| Formula | System | Functional | Remark | Absolute IR intensity A per cell (E-field perpendicular to the surface) [km/mol] |
|---|---|---|---|---|
| SiO$_{2}$(101) (α-cristobalite, 4.9 single silanols/nm²) | band of the Si-O stretch of OH bonded to Hf and Si (one mode per cell) at the reacting site after the step Hf-O-H* + HfCl4 → Hf-O-HfCl3* + HCl (earlier: HfCl4 binds at O-H and loses Cl as HCl, then H2O replaces the grafted group's Cl with OH, releasing HCl (three times)), lateral cell size 1.6 nm² | PBEsol | not checked against measurements; the product may have lower forms; less sure, as it couples to atoms that were held | 0.9 |